GeSi3 (P-4m2), Ag on the Ge site, an ordered alloy | DD-RSH-CAM | closest silver–silicon distance, charge state +1 2.47 Å | displacement of Ag from the lattice site in charge state +1 0.04 Å | closest silver–silicon distance, charge state 0 2.45 Å | displacement of Ag from the lattice site in charge state 0 0.01 Å | closest silver–silicon distance, charge state -1 2.42 Å | displacement of Ag from the lattice site in charge state -1 0.05 Å